wurtzite-phase Al0.75Sc0.25N in which arsenic occupies 2.08% of the anion positions, stress-free, one quasi-random Al36Sc12N47As cell, uniform polarization reversal through the layered hexagonal structure by DFT (PBEsol) (remark: the same calculation in r2SCAN+rVV10 missed its lab check; real films switch at far lower fields) -> intrinsic coercive field from the maximum slope of the switching path, forward 15.8 MV/cm, backward intrinsic coercive field (maximum-slope estimate from the switching path) 15.2 MV/cm
polar orthorhombic (Pca21) ZrO2 with Ti on 12.5% of the cation sites, (111) film at +2% biaxial strain, one quasi-random Zr28Ti4O64 cell, uniform polarization reversal with the polar and spacer layers swapping roles by DFT (PBEsol) (remark: the same calculation in r2SCAN+rVV10 missed its lab check; the polar phase is strongly distorted; real films switch at far lower fields) -> intrinsic coercive field from the maximum slope of the switching path, forward 4.6 MV/cm, backward intrinsic coercive field (maximum-slope estimate from the switching path) 4.5 MV/cm
polar orthorhombic (Pca21) HfO2 with Sc on 6.25% of the cation sites and compensating vacancies on 1.56% of the O sites, (001) film at +1% biaxial strain, one quasi-random Hf30Sc2O63 cell, uniform polarization reversal with oxygen crossing the cation planes, through Pbcm by DFT-LDA (remark: the same calculation in r2SCAN+rVV10 missed its lab check; real films switch at far lower fields) -> intrinsic coercive field from the maximum slope of the switching path, forward 18.5 MV/cm, backward intrinsic coercive field (maximum-slope estimate from the switching path) 18.4 MV/cm
w-Al0.75Sc0.25N with 6.25% Hf and 2.08% compensating vacancies on the cation sublattice, (0001) film at -1% biaxial strain, one quasi-random Al32Sc12Hf3N48 cell, uniform polarization reversal through the layered hexagonal structure by DFT (PBEsol) (remark: the same calculation in r2SCAN+rVV10 missed its lab check; real films switch at far lower fields) -> intrinsic coercive field from the maximum slope of the switching path, forward 20.6 MV/cm, backward intrinsic coercive field (maximum-slope estimate from the switching path) 20.2 MV/cm
polar orthorhombic (Pca21) ZrO2 with Er on 6.25% of the cation sites and compensating vacancies on 1.56% of the O sites, (001) film at -2% biaxial strain, one quasi-random Zr30Er2O63 cell, uniform polarization reversal with the polar and spacer layers swapping roles by DFT (PBEsol) (remark: the same calculation in r2SCAN+rVV10 missed its lab check; real films switch at far lower fields) -> intrinsic coercive field from the maximum slope of the switching path, forward 7.9 MV/cm, backward intrinsic coercive field (maximum-slope estimate from the switching path) 6.0 MV/cm
wurtzite Al0.75Sc0.25N with Hf on 4.17% of the cation sites and C on 4.17% of the anion sites, stress-free, one quasi-random Al34Sc12Hf2C2N46 cell, uniform polarization reversal through the layered hexagonal structure by r2SCAN meta-GGA (remark: the same calculation in r2SCAN+rVV10 missed its lab check; real films switch at far lower fields) -> intrinsic coercive field from the maximum slope of the switching path, forward 15.5 MV/cm, backward intrinsic coercive field (maximum-slope estimate from the switching path) 16.1 MV/cm
polar Pca2₁ phase of ZrO2 with 9.38 cat.% Sc and 9.38 cat.% V, stress-free, one quasi-random Zr26Sc3V3O64 cell, uniform polarization reversal through the tetragonal structure by r²SCAN+rVV10 (remark: this method missed its lab check; real films switch at far lower fields) -> intrinsic coercive field from the maximum slope of the switching path, forward 5.6 MV/cm, backward intrinsic coercive field (maximum-slope estimate from the switching path) 10.1 MV/cm
La- and Cl-doped o-ZrO2 (Pca2₁), La on 6.25% of cation sites and Cl on 3.12% of anion sites, stress-free, one quasi-random Zr30La2O62Cl2 cell, uniform polarization reversal with oxygen crossing the cation planes, through Pbcm by r²SCAN+rVV10 (remark: this method missed its lab check; real films switch at far lower fields) -> intrinsic coercive field from the maximum slope of the switching path, forward 12.8 MV/cm, backward intrinsic coercive field (maximum-slope estimate from the switching path) 11.0 MV/cm
polar orthorhombic (Pca21) ZrO2 with Ba on 6.25% of the cation sites and compensating vacancies on 3.12% of the O sites, (001) film at -2% biaxial strain, one quasi-random Zr30Ba2O62 cell, uniform polarization reversal with oxygen crossing the cation planes, through Pbcm by r²SCAN+rVV10 (remark: this method missed its lab check; real films switch at far lower fields) -> intrinsic coercive field from the maximum slope of the switching path, forward 16.0 MV/cm, backward intrinsic coercive field (maximum-slope estimate from the switching path) 14.2 MV/cm
Pca21 ZrO2 with N replacing 3.12% of the anions and F replacing 3.12% of the anions, stress-free, Zr32O60N2F2 cell, uniform polarization reversal with the polar and spacer layers swapping roles by DFT-LDA (remark: the same calculation in r2SCAN+rVV10 missed its lab check; real films switch at far lower fields) -> intrinsic coercive field from the maximum slope of the switching path, forward 10.9 MV/cm, backward intrinsic coercive field (maximum-slope estimate from the switching path) 5.8 MV/cm
polar Pca2₁ phase of HfO2 with 6.25 cat.% Al and 3.12 cat.% W, stress-free, one quasi-random Hf29Al2WO64 cell, uniform polarization reversal with the polar and spacer layers swapping roles by DFT (PBEsol) (remark: the same calculation in r2SCAN+rVV10 missed its lab check; real films switch at far lower fields) -> intrinsic coercive field from the maximum slope of the switching path, forward 10.2 MV/cm, backward intrinsic coercive field (maximum-slope estimate from the switching path) 12.2 MV/cm
polar orthorhombic (Pca21) HfO2 with Sn on 6.25% of the cation sites, (111) film at 0% biaxial strain, one quasi-random Hf30Sn2O64 cell, uniform polarization reversal with oxygen crossing the cation planes, through Pbcm by r2SCAN meta-GGA (remark: the same calculation in r2SCAN+rVV10 missed its lab check; real films switch at far lower fields) -> intrinsic coercive field from the maximum slope of the switching path, forward 17.9 MV/cm, backward intrinsic coercive field (maximum-slope estimate from the switching path) 18.2 MV/cm